Calculated properties

Formula & System & Theory & Result \\
\hline
Si$_{3}$N$_{4}$ (silicon nitride) & N recoil, β phase of Si$_{3}$N$_{4}$, site on a 3-fold axis coordinated by 3 Si, 182 atoms, T = 0 K, one 32.6 eV recoil event directed about 3° from [11$\bar{2}$0] and at 22° to a bond vector from the site, aimed 0.2 Å wide of the N atom 4.8 Å ahead & r²SCAN molecular dynamics & kinetic energy of the struck atom (at 2.66 fs) 23.59 eV; kinetic energy of the struck atom (at 3.75 fs) 14.62 eV; kinetic energy of the struck atom (at 5.65 fs) 8.92 eV; kinetic energy of the struck atom (at 8.23 fs) 11.42 eV; kinetic energy of the struck atom (at 11.82 fs) 8.28 eV; kinetic energy of the struck atom (at 18.07 fs) 5.91 eV \\
Si$_{2}$N$_{2}$O (disilicon dinitride oxide) & N recoil, sinoite-type, a > b > c, coordinated by 3 Si, 200-atom cell, T = 0 K, initial velocity along [0.34 0.45 -1], 51° from a bond vector toward a neighbor, aimed to miss the Si atom 1.1 Å ahead by 1.3 Å, one run at a recoil energy of 17.2 eV & r²SCAN molecular dynamics & kinetic energy of the struck atom (at 26.46 fs) 1.53 eV; kinetic energy of the struck atom (at 40.92 fs) 0.48 eV; kinetic energy of the struck atom (at 58.09 fs) 0.38 eV; kinetic energy of the struck atom (at 89.67 fs) 0.51 eV; kinetic energy of the struck atom (at 130.79 fs) 0.35 eV; kinetic energy of the struck atom (at 196.26 fs) 0.09 eV \\